Simulation summary

| Crystal | Space group | System | Method | Remark | Result |
|---|---|---|---|---|---|
| ordered PbSe0.5Te0.5 | R-3m | +3% equibiaxial strain in (0001), other strain components zero | r2SCAN meta-GGA | - | energy relative to the unstrained cell 17.57 meV/atom; mean in-plane stress, positive in tension 2.745 GPa |
| Ti2Ru2CN | Pm | - | r2SCAN+D3(BJ) | - | formation energy -0.63 eV per atom |
| Zn3Co6SiGe2 | Cmmm | - | DFT (PBEsol) | doubtful: it relaxed to a cell whose proportions differ from the given one's by over 8% | volume 11.2 Å³ per atom |
| Zn2MgSSeTe | P1 | - | DFT (PBEsol) | - | calculated band gap 1.24 eV |
| Cu4Ni6LuLa | P6/mmm | - | r2SCAN meta-GGA | - | formation energy -0.23 eV per atom |
| Al2ZrGe | I4/mmm | - | PET-OMAD-S (machine-learned potential) | - | shear modulus (Hill average) 67.91 GPa; Young's modulus (Hill average) 167.6 GPa; elastic constant C11 197.4 GPa; elastic constant C12 112.2 GPa; elastic constant C13 34.94 GPa; elastic constant C33 197.9 GPa |
| Zr3Mg5 | I4/mmm | - | AM05 | - | density of states within about 0.2 eV of the Fermi level 1.086 states/eV per atom |
| Zr3MoRu2 | P4/mmm | - | r2SCAN meta-GGA | - | density of states within about 0.2 eV of the Fermi level 0.665 states/eV per atom |
| InAu2Ca | I4/mmm | - | HSE06 hybrid DFT | - | calculated band gap 0.00 eV |
| Y2CBr2 | R-3m | +3.6% shear strain between [11-20] and [0001] | r2SCAN+D3(BJ) | - | lowest optical phonon at the zone centre (negative if imaginary) 77.65 cm⁻¹ |
| PbTl2Cl4 | C2/m | - | DFT (PBEsol) | - | density 5.336 g/cm³; mean distance to the nearest neighbour 2.914 Å; lattice constant a 15.35 Å; lattice constant b 4.236 Å; lattice constant c 8.302 Å; β of the conventional cell 119.1 ° |
| Zn5Cd2Se7 | R3m | - | DFT (PBEsol) | - | calculated smallest direct gap 0.738 eV |
| ZrRuAg2 | P4/mmm | - | DFT (PBEsol) | - | elastic constant C33 228.8 GPa; elastic constant C44 85.32 GPa; Drude plasma energy (mean over directions) 2.535 eV; Drude plasma energy (in the basal plane) 2.422 eV; Drude plasma energy (along c) 2.747 eV; resistivity times mean free path, ρλ (mean over directions) 46.92 10⁻¹⁶ Ω m² |
| gallium monoarsenide | - | +2.4% axial strain in the [111] direction | PET-OMat-S+D3(BJ) (machine-learned potential) | - | energy relative to the unstrained cell 5.006 meV/atom; uniaxial stress, positive in tension 2.893 GPa |
| Al4AgSi | P4/mmm | - | r2SCAN meta-GGA | doubtful | density of states within about 0.2 eV of the Fermi level 0.321 states/eV per atom |
| AlCu2Ir | P2/m | - | DFT (PBEsol) | without LO-TO splitting | highest zone-center phonon 361 cm⁻¹ |
| V2MgSe4 | C2/m | - | SevenNet-l3i5 (machine-learned potential) | - | bulk modulus 54 GPa |
| Al2PSb | R3m | at 4 GPa | r2SCAN meta-GGA | - | calculated band gap 0.46 eV |
| Sn2Ag3Ni3 | P-6m2 | - | SevenNet-l3i5 (machine-learned potential) | - | lowest optical phonon at the zone centre (negative if imaginary) 53.28 cm⁻¹ |
| La2Co2RhNi | C2/m | - | MACE-MPA-0 (machine-learned potential) | - | transverse speed of sound in a polycrystal 1.637 km/s; elastic Debye temperature 213.5 K |
| ordered VS0.5SeTe0.5 | P3m1 | - | rVV10 | - | formation energy -0.62 eV per atom |
| Pd2ZrCeSb2 | C2/m | +3% axial strain in the [11-20] direction | mBEEF | - | largest spin moment on one atom 1.014 μB |
| Pd3TeS2Se3 | P3m1 | - | MGGAC | - | density of states within about 0.2 eV of the Fermi level 0.363 states/eV per atom |
| Hf3SiC | Cmcm | - | SCAN+rVV10 | - | density of states within about 0.2 eV of the Fermi level 0.486 states/eV per atom |
| Hf3Se2 | I4/mmm | +1.5% axial strain along [110] at fixed cross-section | HSE06+D3(BJ) | - | calculated band gap 0.00 eV |
| V2ZrTa2N5 | P3m1 | - | DFT (PBEsol) | - | lowest optical phonon at the zone centre (negative if imaginary) 86.04 cm⁻¹; resistivity from phonons at 300 K (in the basal plane) 20.23 μΩ cm; resistivity from phonons at 300 K (along c) 179.8 μΩ cm; electron-phonon coupling constant λ 0.244; electrons' mean free path at 300 K 14.36 nm |
| TaScP | P4/nmm | - | r2SCAN meta-GGA | - | density of states within about 0.2 eV of the Fermi level 0.458 states/eV per atom; Drude plasma energy (mean over directions) 4.015 eV; Drude plasma energy (in the basal plane) 4.468 eV; Drude plasma energy (along c) 2.905 eV; resistivity times mean free path, ρλ (mean over directions) 16.39 10⁻¹⁶ Ω m²; resistivity times mean free path, ρλ (in the basal plane) 13.53 10⁻¹⁶ Ω m² |
| Ba2FeO2F2 | I4/mmm | - | PET-OMat-S (machine-learned potential) | - | lowest optical phonon at the zone centre (negative if imaginary) 85.50 cm⁻¹ |
| Ba2TlRbCl6 | R3 | - | PET-OMAD-S (machine-learned potential) | - | volume 36.9 Å³ per atom |
| PdPtNi2 | P4/mmm | - | EAM (force field) | - | shear modulus (Hill average) 54.94 GPa; Young's modulus (Hill average) 150.9 GPa; elastic constant C11 248.5 GPa; elastic constant C12 166.2 GPa; elastic constant C13 182.2 GPa; elastic constant C33 225.2 GPa |
| RbCdAlBr6 | P312 | - | DFT (PBEsol) | doubtful | hole mass (harmonic mean over directions) 1.976 m_e |
| In5NP4 | Imm2 | - | r2SCAN meta-GGA | without LO-TO splitting | highest zone-center phonon 506 cm⁻¹ |